Simulation summary

Calculations on Ga8P2As4BiSb in I-42m with optB88-vdW (remark: doubtful: it includes the strain energy of another functional's geometry) yield an energy of mixing from Ga4PAs2Sb and Ga4PAs2Bi in the P-4m2 structure of 1.241 meV/atom.